DFT results

Task: estimate the r2SCAN+rVV10 result for Cu$_3$Ga$_2$P$_4$ (P3m1).
Answer: density 4.98 g/cm³, energy above competing phases 39 meV/atom, cohesive energy 3.89 eV/atom and states at Fermi level 0.23 per eV per atom